First-principles data

formula & symmetry & system & functional & remark & result \\
\hline
EuSeS & Cm, No. 8 & - & DFT (r2SCAN) & - & mean density of states in a window of roughly ±0.4 eV centred on E_F 1.173 states/eV per atom; spin polarization ratio near the Fermi energy 88.54 %; maximum local spin moment 6.202 Bohr magnetons \\
Ir₄MnCa₂P₃ & P4̄m2, No. 115 & - & DFT (PBEsol) & not the ground state & mean density of states in a window of roughly ±0.4 eV centred on E_F 0.534 states/eV per atom; spin polarization ratio near the Fermi energy -6.59 %; arithmetic mean of the Voigt and Reuss shear moduli 71.96 GPa; polycrystalline Young's modulus (Hill) 190.7 GPa; elastic stiffness coefficient c11 255.8 GPa; elastic stiffness coefficient c12 149.6 GPa \\
Nb₃CN₂ & P6̄m2, No. 187 & substitutional F impurity at the N site (F_N) (site 2 of 3), sublattice concentration 1/16 & hybrid DFT (HSE06) & - & mean density of states in a window of roughly ±0.4 eV centred on E_F 0.257 states/eV per atom \\
CuHf₅Sb₃ & P6₃/mcm, No. 193 & neutral Hf-on-Cu antisite defect (Hf_Cu), supercell of 36 atoms & DFT (PBEsol) & - & mean density of states in a window of roughly ±0.4 eV centred on E_F 0.622 states/eV per atom \\
TaWC & P-3m1 & neutral Ta vacancy (site 1 of 2), 48-atom cell & r²SCAN+SOC & - & mean density of states in a window of roughly ±0.4 eV centred on E_F 0.383 states/eV per atom \\
Pt₈Ti & I4/mmm, No. 139 & substitutional Li impurity at the Pt site (Li_Pt) (next to 11 Pt and 1 Ti), 12.5% Li substitution & hybrid DFT (HSE06) & - & mean density of states in a window of roughly ±0.4 eV centred on E_F 0.411 states/eV per atom \\
CdYb₂S₄ & I4₁/amd, No. 141 & substitutional In impurity at the Cd site (In_Cd), sublattice concentration 1/4 & DFT (PBEsol) & - & mean density of states in a window of roughly ±0.4 eV centred on E_F 3.615 states/eV per atom \\
Sc₅SbTe₄ & I4/m, No. 87 & neutral C in an interstitial position (Cᵢ), supercell of 30 atoms & DFT (r2SCAN) & - & mean density of states in a window of roughly ±0.4 eV centred on E_F 0.582 states/eV per atom \\
titanium trialuminide & I4/mmm, No. 139 & substitutional Hf impurity at the Ti site (Hf_Ti) (site 1 of 2), 25% Hf substitution & vdW-DF-C09 & - & mean density of states in a window of roughly ±0.4 eV centred on E_F 0.367 states/eV per atom \\
Co2AlSi2 & P-3m1 & Sb substituting for Co, 1 in 12 & r²SCAN+rVV10 & - & mean density of states in a window of roughly ±0.4 eV centred on E_F 0.251 states/eV per atom \\
Sn₈PdAgNi₄ & C2/m, No. 12 & - & hybrid DFT (HSE06) & - & mean density of states in a window of roughly ±0.4 eV centred on E_F 0.277 states/eV per atom; ΔE_mix vs. R3̄m Ni₂AgSn₄ and R3̄m Ni₂PdSn₄ -0.184 meV/atom \\
InYb₃C & Pm3̄m, No. 221 & substitutional Mg impurity at the In site (Mg_In), sublattice concentration 1/8 & BEEF-vdW & doubtful & mean density of states in a window of roughly ±0.4 eV centred on E_F 1.270 states/eV per atom \\